rutile TiO2 with 2 Sb for Ti and 2 N for O in 8 formula units, lowest arrangement found, stress-free, space group Imm2 / DD-PBE0 on r²SCAN+rVV10 geometries (remark: not checked against measurements) / theoretical Eg: 2.39 eV
rock salt-type AlN:Ca,Hf (8.33% Ca, 8.33% Hf, relative to all cations), relaxed lattice parameters and positions (zero stress), one Al₄₀Ca₄Hf₄N₄₈ SQS, no configurational averaging / HSE06 on r²SCAN+rVV10 geometries (remark: this method missed its lab check) / theoretical Eg (counting any defect levels): 3.40 eV
the 180° domain wall on (11-20) in wurtzite CuBr, the armchair inversion boundary / r²SCAN+rVV10 (remark: not checked against measurements; small changes of the gap are unreliable) / theoretical Eg (of a single domain, on the supercell's k-mesh): 0.92 eV / theoretical Eg (with the walls, on the supercell's k-mesh): 0.91 eV / ΔE_VBM relative to a single domain: -0.07 eV / change in conduction band minimum from the single-domain value: -0.08 eV
Ge-substituted Pca2₁ Hf₀.₅Zr₀.₅O₂, 6.25% of cation sites, (111) film, biaxial strain ε = +2%, one quasi-random cation arrangement in a Hf₁₅Zr₁₅Ge₂O₆₄ cell / HSE06 on r²SCAN+rVV10 geometries (remark: not checked against measurements) / theoretical Eg (counting any defect levels): 5.59 eV
perovskite SrTiO3 with 1 Y for Ti and 1 Ta for Ti in 4 formula units, lowest arrangement found, stress-free, space group P1 / PBEsol (remark: not checked against measurements) / theoretical Eg: 2.81 eV
bilayer SnSe₂ at 0° twist with the stacking sequence AbC AbC, stacking written from the bottom layer up, anion sites capitalized / HSE06 on r²SCAN+rVV10 geometries (remark: not checked against measurements) / theoretical Eg: 1.35 eV
Ruddlesden-Popper phase Sr₂TiO₄ with 1 Pb substituted for Sr in a cell of 4 formula units, stress-free, space group Cm / HSE06 on r²SCAN+rVV10 geometries (remark: not checked against measurements) / theoretical Eg: 2.30 eV
perovskite KNbO3, (001) film at -2% biaxial strain, space group P4mm / DD-PBE0 on r²SCAN+rVV10 geometries (remark: not checked against measurements) / theoretical Eg: 3.16 eV
polar o-ZrO₂ co-doped on the cation sublattice with Sc (6.25%) and Nb (6.25%), zero external stress, single Zr₂₈Sc₂Nb₂O₆₄ SQS cell, concerted ferroelectric switching by O migration across the cation layers via Pbcm / HSE06 on r²SCAN+rVV10 geometries / theoretical Eg (at the transition state): 4.75 eV
4-layer WSe₂ slab with the stacking sequence AbA BcB CbC BcB, stacking written from the bottom layer up, anion sites capitalized / r²SCAN+rVV10 (remark: not checked against measurements) / theoretical Eg: 1.26 eV
wurtzite-type Ga₀.₇₅Sc₀.₂₅N with gadolinium substituted on 4.17% of the cation sites, relaxed lattice parameters and positions (zero stress), one Ga₃₄Sc₁₂Gd₂N₄₈ SQS, no configurational averaging / r²SCAN (remark: the same calculation in HSE06 missed its lab check; 4f levels left out) / theoretical Eg (counting any defect levels): 2.78 eV
layer-ordered wurtzite AlN with B on 16.7% of cation sites, all in every second (0001) cation layer, no external stress, supercell composition Al₄₀B₈N₄₈ / PBEsol (remark: the same calculation in HSE06 missed its lab check) / theoretical Eg (counting any defect levels): 3.52 eV
tetragonal (P42/nmc) ZrO2 with Y on 6.25% of the cation sites and compensating vacancies on 1.56% of the O sites, clamped to the polar phase's (111) plane at 0% biaxial strain, in its own lowest orientation, one quasi-random Zr30Y2O63 cell / HSE06 on r²SCAN+rVV10 geometries (remark: not checked against measurements) / theoretical Eg (counting any defect levels): 5.67 eV
Zr-doped layered hexagonal Al₀.₇₅Sc₀.₂₅N with charge-compensating cation vacancies (Zr on 6.25%, vacancies on 2.08% of cation sites), layers held flat, relaxed lattice parameters and positions (zero stress), one Al₃₂Sc₁₂Zr₃N₄₈ SQS, no configurational averaging / r²SCAN+rVV10 (remark: the same calculation in HSE06 missed its lab check) / theoretical Eg (counting any defect levels): 2.03 eV
rock salt Ga0.75Sc0.25N with Al on 25% of the cation sites, stress-free, one quasi-random Ga24Sc12Al12N48 cell / HSE06 on r²SCAN+rVV10 geometries (remark: this method missed its lab check) / theoretical Eg (counting any defect levels): 3.19 eV
polar orthorhombic (Pca21) ZrO2 with Ce on 12.5% of the cation sites, with the dopants filling adjacent cation planes in turn, normal to the polar phase's c axis, stress-free, Zr28Ce4O64 cell, uniform polarization reversal with the polar and spacer layers swapping roles / HSE06 on r²SCAN+rVV10 geometries / theoretical Eg (at the transition state): 3.91 eV
antipolar orthorhombic (Pbca) ZrO2 with Gd on 6.25% of the cation sites and Ta on 6.25% of the cation sites, stress-free, one quasi-random Zr28Gd2Ta2O64 cell / HSE06 on r²SCAN+rVV10 geometries (remark: not checked against measurements; 4f levels left out) / theoretical Eg (counting any defect levels): 5.23 eV
wurtzite Al0.83Sc0.17N with In on 4.17% of the cation sites, stress-free, one quasi-random Al38Sc8In2N48 cell / HSE06 (remark: this method missed its lab check) / theoretical Eg (counting any defect levels): 4.89 eV
Pb-substituted m-phase ZrO₂ (P21/c) with a Pb cation fraction of 6.25% and a compensating O-vacancy fraction of 3.12%, relaxed lattice parameters and positions (zero stress), one Zr₃₀Pb₂O₆₂ SQS, no configurational averaging / LDA (remark: not checked against measurements) / theoretical Eg (counting any defect levels): 2.80 eV
wurtzite AlN doped with 25% Y on the cation sites, with the dopants aligned in continuous columns along the c axis, no external stress, supercell composition Al₃₆Y₁₂N₄₈ / LDA (remark: the same calculation in HSE06 missed its lab check) / theoretical Eg (counting any defect levels): 3.00 eV
antipolar orthorhombic (Pbca) ZrO₂ doped with 3.12 cat.% Sr, charge-compensated by oxygen vacancies on 1.56% of the O sites, Zr₃₁SrO₆₃ SQS supercell, one configuration, matched to the polar phase's (001) plane at +3% biaxial strain, own lowest-energy orientation / LDA (remark: not checked against measurements) / theoretical Eg (counting any defect levels): 3.62 eV
Tb-substituted m-phase HfO₂ (P21/c) with a Tb cation fraction of 12.5% and a compensating O-vacancy fraction of 3.12%, relaxed lattice parameters and positions (zero stress), one Hf₂₈Tb₄O₆₂ SQS, no configurational averaging / LDA (remark: not checked against measurements; 4f levels left out) / theoretical Eg (counting any defect levels): 3.68 eV
Si-substituted Pca2₁ HfO₂, 6.25% of cation sites, film orientation (111), biaxial strain -2%, one Hf₃₀Si₂O₆₄ SQS, switching path: uniform, polar ↔ spacer layer swap / HSE06 on r²SCAN+rVV10 geometries (remark: another path to the same state is lower) / theoretical Eg (at the transition state): 6.59 eV
rutile TiO₂ with 2 Al_Ti and 1 V_O per 8-f.u. cell, single SQS, zero stress, space group Cm / DD-PBE0 on r²SCAN+rVV10 geometries (remark: not checked against measurements) / theoretical Eg: 3.79 eV
wurtzite AlN with Mg on 25% of the cation sites and Zr on 25% of the cation sites, with the dopants filling whole columns along c, stress-free, Al24Mg12Zr12N48 cell / r²SCAN+rVV10 (remark: the same calculation in HSE06 missed its lab check) / theoretical Eg (counting any defect levels): 2.86 eV
an α-In2Se3-type monolayer of Ga2S3, at -2% biaxial strain, relaxed from a polar start, fourfold metal below and sixfold above / PBEsol (remark: not checked against measurements) / theoretical Eg: 1.67 eV
(101̄0)-oriented 180° domain wall in GaP with the wurtzite structure, IDB* (zigzag) inversion domain wall, biaxial strain +3% normal to the polar axis / HSE06 on r²SCAN+rVV10 geometries (remark: not checked against measurements; small changes of the gap are unreliable) / theoretical Eg (of a single domain, on the supercell's k-mesh): 1.55 eV / theoretical Eg (with the walls, on the supercell's k-mesh): 1.50 eV / ΔE_VBM relative to a single domain: 0.05 eV / change in conduction band minimum from the single-domain value: 0.00 eV
perovskite SrTiO₃:Bi,Li (1 Bi_Sr + 1 Li_Sr per 8 f.u.), stress-free P4mm cell, most stable atomic arrangement found / r²SCAN+rVV10 (remark: not checked against measurements) / theoretical Eg: 2.45 eV
antipolar orthorhombic (Pbca) Hf0.5Zr0.5O2 with In on 12.5% of the cation sites and Nb on 12.5% of the cation sites, stress-free, one quasi-random Hf12Zr12In4Nb4O64 cell / PBEsol (remark: not checked against measurements) / theoretical Eg (counting any defect levels): 3.06 eV
tetragonal (P42/nmc) Hf0.5Zr0.5O2 with Gd on 12.5% of the cation sites and compensating vacancies on 3.12% of the O sites, stress-free, one quasi-random Hf14Zr14Gd4O62 cell / HSE06 (remark: not checked against measurements; the tetragonal cell is distorted, and is tetragonal only on average; nearer to cubic than to tetragonal; 4f levels left out) / theoretical Eg (counting any defect levels): 5.64 eV
rutile TiO₂, C2 phase, epitaxially strained in the (100) plane to match WO₂ / DD-PBE0 on r²SCAN+rVV10 geometries (remark: not checked against measurements; one mode may be slightly unstable) / theoretical Eg: 3.41 eV
Gd,Nb co-doped antipolar orthorhombic Pbca ZrO₂ with 3.12% Gd and 3.12% Nb on the cation sites, relaxed lattice parameters and positions (zero stress), one Zr₃₀GdNbO₆₄ SQS, no configurational averaging / HSE06 on r²SCAN+rVV10 geometries (remark: not checked against measurements; 4f levels left out) / theoretical Eg (counting any defect levels): 4.74 eV